First-principles data

formula  system  functional  remark  a-axis high-frequency permittivity ε_∞  ε_∞ along b  ε_∞ along c
Ca-doped BaTiO3 perovskite (5 Ca replacing Ba per 8 f.u.)  Pmm2 structure, single quasi-random cell, no applied stress, pseudo-cubic axes a, b, c from shortest to longest  PBEsol on r2SCAN+rVV10 geometries  this method missed its lab check  6.07  6.09  5.40
perovskite LaScO3  (111) film at +2% biaxial strain, space group P21/c, pseudocubic axes a ≤ b ≤ c  DFT (PBEsol)  the same calculation in PBEsol on the r2SCAN+rVV10 structure missed its lab check  5.12  5.12  4.95
rutile-phase TiO2 containing 1 Al and 1 Ta in place of Ti atoms per 8 formula units  lowest-energy configuration found, (101) film coherently strained to SnO2, space group P1, ideal rutile axes  PBEsol on r2SCAN+rVV10 geometries  this method missed its lab check; for one orientation of the dopants  5.85  5.79  7.23
anatase TiO2 co-doped with 1 Lu substituting for Ti and 1 interstitial H per 8 formula units  lowest-energy configuration found, zero stress, space group Cm, ideal anatase axes with a ≤ b  DFT (PBEsol)  the same calculation in PBEsol on the r2SCAN+rVV10 structure missed its lab check  5.95  6.25  5.66